First-principles data

formula & symmetry & case & theory & remark & result & expt. \\
\hline
ZnTe & F-43m & - & HSE06, on the structure from LAK & - & electronic permittivity in HSE06 7.40 & electronic permittivity 7.28 (sphalerite) \\
cubic Cu$_{7}$Zn$_{9}$ & Pm$\bar{3}$m, No. 221 & - & r²SCAN & - & least plasma energy over polarisations 9.28 eV; ratio of the second-greatest to the greatest of the three principal plasma energies 1; share of sunlight that a flat surface absorbs 19 %; transmittance of daylight through a film 10 nm thick 57 %; plasmonic quality −ε1/ε2 at 633 nm 8.00; reflectance at 633 nm 93 % & - \\
orthorhombic CaNbO$_{3}$ & - & (100) face & GGA-PBEsol & - & surface energy 1.38 J/m2 & - \\
orthorhombic Pt$_{3}$Ta & Pmmn, No. 59 & (100) face & r²SCAN & - & surface energy 2.00 J/m2 & - \\
SrPtGe & P213 & - & r2SCAN+rVV10 & - & density 8.22 g/cm³; energy above competing phases -86 meV/atom; cohesive energy 5.02 eV/atom; states at Fermi level 0.18 per eV per atom & - \\
trigonal Bi$_{2}$Mg$_{2}$Sr & P$\bar{3}$m1, No. 164 & - & r2SCAN+rVV10 & - & lattice thermal conductivity in its best direction at 300 K by the Boltzmann equation in r2SCAN 5.71 W/(m K) & - \\
Bi2TiO5 & Cmc21 & compare: mixture & RPBE against the same mixture relaxed again & - & energy in RPBE above the mixture of its competing phases -50 meV per atom & - \\
KNi2Se2 & I4/mmm & - & revTPSS & the magnetic order is undecided & largest atomic moment 0.76 μB; magnetisation 0.22 T; size of the spin polarisation at Fermi level 15 %; lead of parallel spins over the best other order 5 meV per magnetic atom & - \\
MgHgTe2 & I-42d & - & r²SCAN & - & bulk modulus 39 GPa & - \\
tetragonal NTa$_{2}$Zr & I4/mmm, No. 139 & spin-orbit: if heavy & the Boltzmann equation for a metal (on r2SCAN's electron-phonon coupling, with PBEsol's spin-orbit correction) & - & phonon-limited resistivity at 300 K in r2SCAN, with any correction for spin-orbit coupling 23.92 μΩ cm; phonon-limited resistivity at 300 K along the best direction in r2SCAN, with any correction for spin-orbit coupling 21.06 μΩ cm; ratio of the highest to the lowest resistivity by direction in r2SCAN, with any correction for spin-orbit coupling 1.56; mean free path of electrons at 300 K in r2SCAN, with any correction for spin-orbit coupling 6.8 nm; Drude lifetime of the electrons at 300 K in r2SCAN, with any correction for spin-orbit coupling 12.0 fs; resistivity at 300 K of a square wire 8 nm wide in r2SCAN, with any correction for spin-orbit coupling 39.3 μΩ cm & - \\
tetragonal RuZr$_{4}$ & I4/m, No. 87 & - & G₀W₀@r2SCAN & - & lifetime of electrons at 2 eV by G0W0 4.9 fs; inelastic mean free path of electrons at 2 eV by G0W0 1.28 nm; inelastic mean free path of electrons at 5 eV by G0W0 0.4 nm; lifetime of holes at 2 eV by G0W0 4.6 fs; inelastic mean free path of holes at 2 eV by G0W0 0.9 nm & - \\
NbW4 & C2/m & (001) surface & r²SCAN & - & work function 3.92 eV & - \\